Computed values

Q: What does LAK on r2SCAN geometries give for an H atom (of a hydroxyl; nearest O at 0.969 and 2.39 Å; its O has Zn at 2.00 Å (which has 4 O), In at 2.32 Å (6 O), In at 2.46 Å (6 O); H at 2.18 Å) at an O vacancy holding two H (charge +2; as one H on metal and a hydroxyl; the missing O was bonded to 1 In and 2 Zn; nearest metals Zn at 1.7 Å, In at 2.1 Å, Zn at 2.5 Å, In at 3.4 Å and In at 3.5 Å) in amorphous indium zinc oxide with an atomic In:Zn ratio of 2:1 (remark: such values missed their lab check, which had only other elements; a learned potential made the glass)?
A: The NQCC C_Q for ²H is 0.294 MHz and the EFG asymmetry parameter η is 0.03.

Q: What does LAK on r2SCAN geometries give for an H atom (of a hydroxyl; nearest O at 0.980 and 1.84 Å; its O has Zn at 1.88 Å (which has 4 O), In at 2.11 Å (6 O)) at interstitial H (charge -1; as a hydroxyl; nearest metals Zn at 2.3 Å, Ga at 2.5 Å, In at 2.7 Å, In at 3.0 Å and Ga at 3.1 Å) in amorphous In-Ga-Zn-O (In:Ga:Zn = 2:3:1) (remark: such values missed their lab check, which had only other elements; a learned potential made the glass; it may ionize in a larger cell; metals trap two of the electrons, and in HSE06 such forms are almost never as stable as charge +1; includes a lasting rearrangement of the glass)?
A: The NQCC C_Q for ²H is 0.245 MHz and the EFG asymmetry parameter η is 0.07.

Task: estimate the HSE06 on r2SCAN geometries result for an H atom (neighbours Zn at 1.61 Å (which has 3 O), In at 2.02 Å (4 O); nearest O at 2.59 and 2.65 Å) at an O vacancy with one H 2.1 Å away (charge -1; as H on metal; the missing O was bonded to 2 In, 1 Ga and 1 Zn; the metals nearest to the vacant site are In at 1.3 Å, In at 2.1 Å, Ga at 2.3 Å, Zn at 2.7 Å and Ga at 3.4 Å) in amorphous InGaZnO$_4$ generated with a cooling rate of 3 K/ps (remark: such values missed their lab check, which had only other elements; a learned potential made the glass; metals trap two of the electrons, and in HSE06 such forms are almost never as stable as charge +1).
Answer: NQCC C_Q for ²H 0.064 MHz and EFG asymmetry parameter η 0.25

Q: What does LAK on r2SCAN geometries give for an H atom (of a hydroxyl; nearest O at 0.983 and 1.77 Å; its O has In at 2.18 Å (which has 6 O), In at 2.19 Å (5 O), In at 2.32 Å (6 O)) at interstitial H (charge +1; as a hydroxyl; nearest metals Zn at 2.3 Å, In at 2.4 Å, In at 2.4 Å, In at 2.6 Å and In at 3.7 Å) in amorphous In-Zn oxide (In:Zn = 5:1) (remark: such values missed their lab check, which had only other elements; a learned potential made the glass)?
A: The NQCC C_Q for ²H is 0.235 MHz and the EFG asymmetry parameter η is 0.03.

Task: estimate the HSE06 on r2SCAN geometries result for an H atom (of a hydroxyl; nearest O at 1.008 and 1.58 Å; its O has Ga at 1.91 Å (which has 4 O), Zn at 1.96 Å (3 O), Zn at 2.18 Å (5 O)) at an O vacancy holding two H (charge +2; as one H on metal and a hydroxyl; the missing O was bonded to 1 Ga and 3 Zn; nearest metals Zn at 1.7 Å, Zn at 2.0 Å, Zn at 2.9 Å, Ga at 3.0 Å and Zn at 3.1 Å) in amorphous gallium zinc oxide with an atomic Ga:Zn ratio of 1:2 (remark: such values missed their lab check, which had only other elements; a learned potential made the glass; includes a lasting rearrangement of the glass).
Answer: NQCC C_Q for ²H 0.177 MHz and EFG asymmetry parameter η 0.08

Q: What does LAK on r2SCAN geometries give for an H atom (neighbours Ga at 1.61 Å (which has 3 O), In at 2.07 Å (4 O); nearest O at 2.50 and 2.54 Å) at an O vacancy holding two H (charge 0; as two H on metals; the missing O was bonded to 1 In, 1 Ga and 1 Zn; nearest metals Ga at 1.8 Å, Zn at 1.9 Å, In at 2.2 Å, Ga at 3.2 Å and Ga at 3.5 Å) in amorphous In-Ga-Zn-O (In:Ga:Zn = 3:2:1) (remark: such values missed their lab check, which had only other elements; a learned potential made the glass)?
A: The NQCC C_Q for ²H is 0.071 MHz and the EFG asymmetry parameter η is 0.24.

Task: estimate the HSE06 on r2SCAN geometries result for an H atom (neighbours In at 1.79 Å (which has 4 O), Zn at 1.84 Å (3 O); nearest O at 2.52 and 2.52 Å) at an O vacancy holding one H (charge -1; as H on metal; the missing O was bonded to 2 In and 2 Zn; nearest metals Zn at 1.7 Å, In at 1.8 Å, Zn at 2.0 Å, In at 2.4 Å and In at 3.5 Å) in amorphous In-Ga-Zn-O (In:Ga:Zn = 2:1:3) (remark: such values missed their lab check, which had only other elements; a learned potential made the glass; it may ionize in a larger cell; metals trap two of the electrons, and in HSE06 such forms are almost never as stable as charge +1).
Answer: NQCC C_Q for ²H 0.057 MHz and EFG asymmetry parameter η 0.46

Q: What does r²SCAN give for an H atom (neighbours Zn at 1.63 Å (which has 3 O), Zn at 1.65 Å (3 O); nearest O at 2.75 and 2.83 Å) at an O vacancy holding one H (charge -1; as H on metal; the missing O was bonded to 4 Zn; nearest metals Zn at 1.9 Å, Zn at 2.0 Å, Zn at 2.1 Å, Zn at 2.2 Å and Zn at 3.4 Å) in amorphous gallium zinc oxide with an atomic Ga:Zn ratio of 1:5 (remark: such values missed their lab check, which had only other elements; a learned potential made the glass; it may ionize in a larger cell; metals trap two of the electrons, and in HSE06 such forms are almost never as stable as charge +1)?
A: The NQCC C_Q for ²H is 0.081 MHz and the EFG asymmetry parameter η is 0.25.

Q: What does LAK on r2SCAN geometries give for an H atom (neighbours Zn at 1.67 Å (which has 3 O), Zn at 1.74 Å (2 O); nearest O at 2.88 and 2.91 Å) at an O vacancy holding two H (charge 0; as two H on metals; the missing O was bonded to 4 Zn; nearest metals Zn at 1.7 Å, Zn at 2.0 Å, Zn at 2.5 Å, Zn at 3.1 Å and Zn at 3.4 Å) in amorphous indium zinc oxide with an atomic In:Zn ratio of 1:3 (remark: such values missed their lab check, which had only other elements; a learned potential made the glass; includes a lasting rearrangement of the glass)?
A: The NQCC C_Q for ²H is 0.046 MHz and the EFG asymmetry parameter η is 0.82.

Q: What does LAK on r2SCAN geometries give for an H atom (neighbours Zn at 1.65 Å (which has 4 O), Zn at 1.69 Å (3 O); nearest O at 2.41 and 2.65 Å) at interstitial H (charge -1; as H on metal; nearest metals Zn at 1.7 Å, Zn at 1.7 Å, Ga at 2.6 Å, Ga at 3.1 Å and In at 3.3 Å) in amorphous In-Ga-Zn-O (In:Ga:Zn = 1:4:1) (remark: such values missed their lab check, which had only other elements; a learned potential made the glass; usually not the lowest form at this charge; the sign means little, as η is near 1)?
A: The NQCC C_Q for ²H is -0.044 MHz and the EFG asymmetry parameter η is 0.97.